| Crystal | Space group | Functional | Remark | Result |
|---|---|---|---|---|
| Ag3Mg2O6Ru | C2/m | r2SCAN | elastically unstable | elastic constant (C46) 15.8 GPa |
| Fe4P12Y | Im-3 | r2SCAN | - | elastic constant (C11) 345 GPa; elastic constant (C12) 76.9 GPa; elastic constant (C44) 122 GPa |
| PPtSe2Y4 | P2/m | r2SCAN | - | elastic constant (C44) 55.4 GPa; elastic constant (C55) 42.5 GPa; elastic constant (C66) 43.7 GPa; elastic constant (C15) -8.4 GPa; elastic constant (C25) 15.5 GPa; elastic constant (C35) 2.0 GPa |
| AlBa3F9 | Pnma | r2SCAN | - | elastic constant (C11) 87.3 GPa; elastic constant (C12) 40.2 GPa; elastic constant (C13) 38.9 GPa; elastic constant (C22) 81.1 GPa; elastic constant (C23) 36.2 GPa; elastic constant (C33) 95.4 GPa |
| HfS4Te | P2/m | r2SCAN+rVV10 | - | elastic constant (C11) 138 GPa; elastic constant (C12) 28.0 GPa; elastic constant (C13) 11.0 GPa; elastic constant (C22) 131 GPa; elastic constant (C23) 10.2 GPa; elastic constant (C33) 30.6 GPa |
| cubic double perovskite Ba2IrO6Y | - | r2SCAN | - | elastic constant (C11) 298 GPa; elastic constant (C12) 79.8 GPa; elastic constant (C44) 61.3 GPa |
| FeLa2O6Pt | P-1 | r2SCAN+U | - | elastic constant (C44) 42.2 GPa; elastic constant (C55) 6.8 GPa; elastic constant (C66) 71.1 GPa; elastic constant (C14) 10.4 GPa; elastic constant (C15) 12.0 GPa; elastic constant (C16) 17.7 GPa |
| As2SSc6Se3 | C2/m | r2SCAN | - | elastic constant (C46) -10.1 GPa |
| Ag2Au2Ca3 | Cmmm | r2SCAN | - | elastic constant (C44) 6.7 GPa; elastic constant (C55) 33.8 GPa; elastic constant (C66) 5.0 GPa |
| Ba2O18Ru7 | P-1 | r2SCAN | - | elastic constant (C44) 88.1 GPa; elastic constant (C55) 65.0 GPa; elastic constant (C66) 73.8 GPa; elastic constant (C14) 9.5 GPa; elastic constant (C15) -22.0 GPa; elastic constant (C16) -1.8 GPa |
| La2As4O9 | P-1 | r2SCAN | - | elastic constant (C44) 21.0 GPa; elastic constant (C55) 11.6 GPa; elastic constant (C66) 28.8 GPa; elastic constant (C14) -2.8 GPa; elastic constant (C15) 1.5 GPa; elastic constant (C16) -2.5 GPa |
| Ca2RhSn2 | C2/m | r2SCAN | - | elastic constant (C44) 29.8 GPa; elastic constant (C55) 27.7 GPa; elastic constant (C66) 22.0 GPa; elastic constant (C15) 1.0 GPa; elastic constant (C25) 6.3 GPa; elastic constant (C35) -1.4 GPa |
| Hf3S8Sb | R-3m | r2SCAN+rVV10 | - | elastic constant (C11) 140 GPa; elastic constant (C12) 31.7 GPa; elastic constant (C13) 10.1 GPa; elastic constant (C33) 32.2 GPa; elastic constant (C44) 6.2 GPa; elastic constant (C14) 1.8 GPa |
| TiW | Pmma | r2SCAN | - | elastic constant (C44) 50.3 GPa; elastic constant (C55) 53.1 GPa; elastic constant (C66) 81.0 GPa |
| ScTaO4 | C2/c | r2SCAN | - | elastic constant (C44) 39.7 GPa; elastic constant (C55) 130 GPa; elastic constant (C66) 50.6 GPa; elastic constant (C15) -17.5 GPa; elastic constant (C25) -19.8 GPa; elastic constant (C35) -16.2 GPa |
| PbPd2Sm2 | P4/mbm | r2SCAN | - | elastic constant (C11) 128 GPa; elastic constant (C12) 63.4 GPa; elastic constant (C13) 71.8 GPa; elastic constant (C33) 112 GPa; elastic constant (C44) 33.5 GPa; elastic constant (C66) 34.1 GPa |